Simulation summary

hydroxylated monoclinic HfO$_{2}$($\bar{1}$11) surface (2.3 terminal OH/nm², 2.3 bridging OH/nm²), F atom (bonded to Mo; F-Mo 1.86 Å) of intact adsorbed MoF6, coverage 0.76 per nm² by HSE06 ΔSCF on r2SCAN+rVV10 geometries (remark: not checked against measurements; partly dissociated, with a bond stretched by over 18%) => F 1s CLS vs. Mo-bonded F in gas-phase MoF$_{6}$ -3.45 eV
α-quartz SiO$_{2}$ (space group P3$_{2}$21), B-on-Si substitution next to a N-on-O substitution (BSi–NO), charge +1, spin 1/2, about C1 symmetry, nucleus: N with 1 O at 1.33 Å, 1 B at 1.54 Å and 1 Si at 1.89 Å, part of the defect and with the most spin by r2SCAN on HSE06 geometries (remark: in a test radical the isotropic part was over 25% off the all-electron value) => a$_{iso}$(¹⁴N) 52.5 MHz, b(¹⁴N) in A∥ = a + 2b 37.6 MHz
wurtzite GaN alloyed with B at 8.33% of the cation sites, stress-free, one quasi-random Ga44B4N48 cell, single domain by hybrid DFT (HSE06) (remark: not checked against measurements) => e$_{33}$ 0.61 C/m², e$_{31}$ -0.37 C/m², e$_{15}$ -0.25 C/m², thin-film piezoelectric stress constant e31,f (clamped) -0.52 C/m²
3-atom W cluster on TiN(111), with a full layer of O in the places of the next N, and H on one O in three, lowest heaped or upright form by r2SCAN+rVV10 (remark: an idealized termination) => shortest intracluster W–W distance 2.27 Å, closest contact with a surface O atom 2.01 Å, cluster net charge from Bader analysis 0.85 e, net spin magnetization of the cluster by Hirshfeld partitioning 0.9 μ_B, E$_{adh}$, frozen free-cluster reference (positive = bound) 3.74 eV
Al$_{0.25}$Ga$_{0.75}$N/Si$_{3}$N$_{4}$ heterostructure formed on the polar surfaces of Al$_{0.25}$Ga$_{0.75}$N, Si atom (bonded to 3 N at 1.76 to 1.82 Å; 1.6 Å from the defect's centre; 3.8 Å into the amorphous Si3N4 from the interface at the metal face (0001) of Al0.25Ga0.75N) at an N vacancy (charge -1; 3.4 Å into the amorphous Si3N4 from the interface at the metal face (0001) of Al0.25Ga0.75N) in a stack by hybrid DFT (HSE06) (remark: one small model of the interface) => IAO atomic charge of silicon in the electronic ground state 0.77 e
CoSi (space group P2$_{1}$3), free-standing [111] nanowire (d = 0.75 nm), 32 atoms per repeat, as Co16Si16, 300 K, current along the wire, by projection on atomic spheres by DFT (r2SCAN) (remark: partly reconstructed from the ideal cut; a lower magnetic state may have been missed; magnetic here, unlike the bulk, perhaps spuriously; gapped, so only thermal carriers conduct and the value is very unsure) => relative contribution of under-coordinated atoms to the ballistic conductance 89.0 %
an isolated pair of neutral Ag and In atoms, lowest electronic state found, spin-unrestricted by scalar-relativistic LDA (remark: unlike r2SCAN's) => number of spin-up minus spin-down electrons with the atoms 0.6 Å apart 2, number of spin-up minus spin-down electrons with the atoms 1.5 Å apart 0.00
WC (space group P-6m2), interstitial H, most stable site, H next to 3 W and 6 C, H taken from H2 gas by PBEsol on rescaled r2SCAN geometries (remark: not checked against measurements) => solution energy E$_{sol}$ excluding zero-point energy 0.56 eV, dissolution energy with r2SCAN zero-point correction 0.72 eV